DFT results

unsupported 6-cation-layer (001) slab cleaved from ferroelectric o-HfO2 (Pca21), polar axis c, with 1 × (O²⁻ added on the positive face and O²⁻ taken off on the negative face) per 26 Å² cell, faces named by its polarization as cut by r2SCAN+rVV10 (remark: not checked against measurements; the film left that phase as it relaxed, and what it became depends on the search) => excess energy per surface area (mean of both faces, relative to the crystal) 1.891 J/m², energy relative to the bulk monoclinic (P21/c) phase 560.1 meV per cation, vacuum level at the polarization's positive face minus that at its negative face 0.00 eV
unsupported 3-cation-layer (110) slab cleaved from ferroelectric o-ZrO2 (Pca21), polar axis: c, adsorbates: none by LDA on r2SCAN+rVV10 geometries (remark: not checked against measurements; the film left that phase as it relaxed, and what it became depends on the search) => excess energy per surface area (mean of both faces, relative to the crystal) 1.723 J/m², energy relative to the bulk monoclinic (P21/c) phase 1372.5 meV per cation, magnitude of the difference between its faces' vacuum levels 0.00 eV
unsupported 8-cation-layer (101) slab cleaved from ferroelectric o-Hf0.5Zr0.5O2 (Pca21), polar c axis, alternating Hf and Zr planes, 1×2 supercell, 3 F⁻ adsorbed on the positive surface and 3 O replaced by F on the negative surface per 74 Å² cell by r2SCAN+rVV10 (remark: not checked against measurements; includes the effect of the field from its faces' net charge) => excess energy per surface area (mean of both faces, relative to the crystal and free HF and H2O at 0 K) 1.054 J/m², energy relative to the bulk monoclinic (P21/c) phase and free HF and H2O at 0 K 341.3 meV per cation, energy change from the bare film (per pair of charges put on the faces, taking up HF and giving off H2O, negative if favorable) -3.531 eV